DFT (PBEsol) run on trigonal Rb2AgRhH6 (P-3m1), (0001) plane strained biaxially by -1.5% finished: energy relative to the unstrained cell = 1.054 meV/atom, mean in-plane stress, positive in tension = -0.729 GPa
DFT (PBEsol) run on rhombohedral CdHgZn3S5 (R3m) (remark: doubtful) finished: mean electronic relative permittivity = 6.977, mean lattice thermal conductivity at 300 K = 3.093 W/(m K), lattice thermal conductivity across the c axis at 300 K = 4.101 W/(m K), mean lattice thermal conductivity at 300 K with a single isotope of each element = 3.208 W/(m K), long-wavelength refractive index (mean over directions) = 2.642
DFT (PBEsol) run on cubic ZnTiIrGa (F-43m) (remark: doubtful) finished: mean electronic relative permittivity = 29.64, long-wavelength refractive index (mean over directions) = 5.444
DFT-LDA run on VPtGa (F-43m) finished: Poisson's ratio (Hill average) = 0.353, longitudinal speed of sound in a polycrystal = 4.970 km/s, transverse speed of sound in a polycrystal = 2.368 km/s, elastic Debye temperature = 314.3 K
PBEsol+DMFT run on tetragonal CaRh2GaSi (I4mm) finished: largest lasting moment of a d shell in the paramagnet = 0.011 μB, largest instantaneous moment of a d shell = 1.136 μB, mass enhancement of the quasiparticles = 1.042
SevenNet-0 (machine-learned potential) run on monoclinic YScN2 (C2/m) (remark: without LO-TO splitting) finished: highest zone-center phonon = 636 cm-1
AFQMC run on orthorhombic ordered AlAs0.25P0.75 (Pmm2) finished: cohesive energy = 4.212 eV/atom
HSE06 hybrid DFT run on LaCuIn (P63/mmc) (remark: without LO-TO splitting) finished: highest zone-center phonon = 160 cm-1